Computed values

wurtzite-derived Mg$_2$N$_3$Sb, -2.4% [001] uniaxial strain by r²SCAN => volume per atom 13.3 Å³/atom
GaGeRhRu (F$\bar{4}$3m, no. 216) by AM05 => volume per atom 13.5 Å³/atom
Ge2SSe (I41/amd) by PBEsol => lowest ω$_{opt}$(Γ) (< 0 if imaginary) -99.13 cm^-1
Al$_3$Cu$_4$W (P4/mmm, no. 123) by HSE06 (remark: doubtful: it relaxed to a cell whose proportions differ from the given one's by over 8%) => volume per atom 13.1 Å³/atom